Task: estimate the DFT (LDA) result for trigonal CaZn₂As₂ in No. 164 (-2% isotropic strain within the (0001) plane).
Answer: electron effective mass m* 0.29 m_e

Q: What does r2SCAN+D3(BJ) give for monoclinic Mo₂TeSe₃ in No. 12 (remark: doubtful)?
A: The electron effective mass m* is 0.64 m_e.

Task: estimate the DFT (LDA) result for monoclinic PoTeCl₂ in No. 12 (remark: doubtful: the gap is so narrow that the bands may be inverted).
Answer: electron effective mass m* 0.18 m_e

Q: What does r2SCAN+rVV10 give for orthorhombic BeZn₃SeTe₃ in No. 25?
A: The electron effective mass m* is 0.22 m_e.

Q: What does DFT (r2SCAN) give for BaHfSb2O8 in C2/m?
A: The electron effective mass m* is 0.48 m_e.

Task: estimate the DFT (PBEsol) result for trigonal LiIrS₂ in No. 164 (remark: doubtful).
Answer: electron effective mass m* 0.41 m_e

Task: estimate the DFT (PBEsol) result for rhombohedral Pb₇STe₆ in No. 166 (remark: doubtful).
Answer: electron effective mass m* 0.12 m_e

Q: What does DFT (LDA) give for monoclinic Sc₂InYN₄ in No. 10?
A: The electron effective mass m* is 0.25 m_e.

Q: What does HISS give for orthorhombic Rb₂NbSeBr₃F₂ in No. 42?
A: The electron effective mass m* is 1.78 m_e.

Q: What does optB88-vdW give for triclinic ZnAlGaSe₂STe in No. 1?
A: The electron effective mass m* is 0.18 m_e.

Task: estimate the rSCAN result for monoclinic CaCd₂C₃N₆ in No. 12.
Answer: electron effective mass m* 0.69 m_e

Task: estimate the DFT (PBEsol) result for rhombohedral Pb₄CdS₃Se₂ in No. 160 (remark: doubtful).
Answer: electron effective mass m* 0.14 m_e

Task: estimate the DFT (r2SCAN) result for monoclinic CsInCl₂ in No. 15.
Answer: electron effective mass m* 0.66 m_e

Q: What does HSEsol give for tetragonal Sr₂H₂BrI in No. 99 (remark: doubtful)?
A: The electron effective mass m* is 0.45 m_e.

Q: What does rVV10 give for orthorhombic Br₄I₃Cl in No. 44?
A: The electron effective mass m* is 1.01 m_e.

Task: estimate the hybrid DFT (HSE06) result for tetragonal Ba₄SbBiO in No. 107.
Answer: electron effective mass m* 0.23 m_e